WMo2MnB4 in Amm2, orthorhombic; DFT-r2SCAN; nearest neighbours (B–B) 1.79 Å; nearest neighbours (Mn–B) 2.26 Å; nearest neighbours (Mo–B) 2.29 Å; nearest neighbours (W–B) 2.31 Å
NaTl3(SeO3)2 in P-3m1, trigonal; DFT-r2SCAN; nearest neighbours (Se–O) 1.70 Å; nearest neighbours (Na–O) 2.43 Å; nearest neighbours (Tl–O) 2.89 Å
Cs2SnICl3 in I4mm, tetragonal; r2SCAN+rVV10; nearest neighbours (Sn–Cl) 2.70 Å; nearest neighbours (Sn–I) 3.27 Å; nearest neighbours (Cs–Cl) 3.57 Å
Ir3S8 in R-3, rhombohedral; DFT-r2SCAN; nearest neighbours (S–S) 2.13 Å; nearest neighbours (Ir–S) 2.34 Å
PbN2I2 in C2/m, monoclinic; r2SCAN+rVV10; nearest neighbours (N–N) 1.09 Å; nearest neighbours (Pb–I) 3.23 Å
TaPdB in Cmcm; DFT-r2SCAN; nearest neighbours (B–B) 1.79 Å; nearest neighbours (Pd–B) 2.35 Å; nearest neighbours (Ta–B) 2.41 Å
Ta5W6Mo in Immm, orthorhombic; DFT-r2SCAN; nearest neighbours (W–Mo) 2.76 Å; nearest neighbours (Ta–W) 2.77 Å
PbAuCl3 in P2_1/c, monoclinic; r2SCAN+rVV10; nearest neighbours (Au–Cl) 2.30 Å; nearest neighbours (Pb–Cl) 2.79 Å
RbMgInBr6 in P-31c; r2SCAN+rVV10; nearest neighbours (Mg–Br) 2.67 Å; nearest neighbours (In–Br) 2.69 Å; nearest neighbours (Rb–Br) 3.37 Å
C13H11ClO4 in P-1, triclinic; r2SCAN+rVV10; nearest neighbours (C–H) 1.08 Å; nearest neighbours (C–O) 1.20 Å; nearest neighbours (C–C) 1.36 Å; nearest neighbours (C–Cl) 1.84 Å
Mn2GaV2Se8 in Imm2, orthorhombic; DFT-r2SCAN; nearest neighbours (Ga–Se) 2.43 Å; nearest neighbours (V–Se) 2.43 Å; nearest neighbours (Mn–Se) 2.48 Å
BaPt4Ga6 in P-6m2, hexagonal; DFT-r2SCAN; nearest neighbours (Pt–Ga) 2.57 Å; nearest neighbours (Ba–Ga) 3.30 Å
NaLi3TiSe4 in P-43m, cubic; r2SCAN+rVV10; nearest neighbours (Ti–Se) 2.37 Å; nearest neighbours (Li–Se) 2.57 Å; nearest neighbours (Na–Se) 2.93 Å
Cs3Mn2Cl7 in I4/mmm; r2SCAN+U+rVV10; nearest neighbours (Mn–Cl) 2.51 Å; nearest neighbours (Cs–Cl) 3.46 Å
Pt2CuB2 in I4/mmm, tetragonal; DFT-r2SCAN; nearest neighbours (Pt–B) 2.14 Å; nearest neighbours (Pt–Cu) 2.66 Å
C16H8S4Se4 in P-1; r2SCAN+rVV10; nearest neighbours (C–H) 1.08 Å; nearest neighbours (C–C) 1.37 Å; nearest neighbours (C–S) 1.72 Å; nearest neighbours (C–Se) 1.90 Å